Calculated properties

According to r2SCAN meta-GGA, Rh substituting for Ag in AgInTe2 [I-42d] (1 in 10) has a substitutional energy of 1.27 eV.
At the r²SCAN+D3(BJ) level, an Y substitutional on Hf (YHf) in HfZr3STe7 [P3m1, No. 156] (site fraction 1/4) shows a substitutional energy of -0.80 eV.
According to rev-vdW-DF2, a N substitutional on B (NB) in AlB2-type titanium diboride (site fraction 1/16) (remark: doubtful: it includes the strain energy of another functional's geometry) has a substitutional energy of 2.68 eV.
At the DFT (PBEsol) level, a Si substitutional on Ga (SiGa) (site 3 of 3) in gallium aluminum nitride (Ga3Al4N7) [Cm, No. 8] (site fraction 1/6) shows a substitutional energy of 0.12 eV.
At the DFT (PBEsol) level, In substituting for Sn in Ca4Sn3GeN8 [R-3m] (1 in 6) (remark: doubtful) shows a substitutional energy of 1.46 eV.
At the HSE06 hybrid DFT level, a Ni substitutional on Ir (NiIr) in iridium diphosphide [P21/c, No. 14] (site fraction 1/12) shows a substitutional energy of 2.33 eV.
According to DFT (PBEsol), Cs substituting for Ba in BaPd5 [P6/mmm] (1 in 6) has a substitutional energy of 3.10 eV.
At the rev-vdW-DF2 level, an Al substitutional on Mg (AlMg) in MgGa2Se2Te2 [P1, No. 1] (site fraction 1/5) (remark: doubtful: it includes the strain energy of another functional's geometry) shows a substitutional energy of 1.33 eV.